DFT results

Task: estimate the transition-state theory on optB88-vdW//r2SCAN+rVV10 (no better than guessing on published processes) result for the initial uptake of tricarbonyl(trimethylenemethane)ruthenium after the inhibitor CF3COOH (100 Pa; a layer with a one-molecule gap in each cell wherever it stays) on bare (100)-oriented TiN relative to amorphous Si3N4 with surface group densities of 4.3 nm⁻² for NH2 and 4.3 nm⁻² for NH (precursor pressure at the surface 10 Pa) (remark: r2SCAN+rVV10 missed its lab check on sticking probabilities; first steps on ideal surfaces, not a film's selectivity; one patch of a glass that a learned potential made; the limits are for a further step that takes 1 s or no time; the slab has a lower form; this approach missed its lab check on selectivity; uptake on Si3N4 is rough; uptake on TiN(100) is rough).
Answer: lower limit of lg(r_TiN(100)/r_Si3N4) at 150 °C -13.3, lower limit of lg(r_TiN(100)/r_Si3N4) at 250 °C -13.3, lower limit of lg(r_TiN(100)/r_Si3N4) at 350 °C -13.3, upper limit of the common logarithm of the ratio of the uptake rate on the (100) surface of TiN to that on Si3N4 at 150 °C 4.6, upper limit of the common logarithm of the ratio of the uptake rate on the (100) surface of TiN to that on Si3N4 at 250 °C 3.5 and upper limit of the common logarithm of the ratio of the uptake rate on the (100) surface of TiN to that on Si3N4 at 350 °C 2.6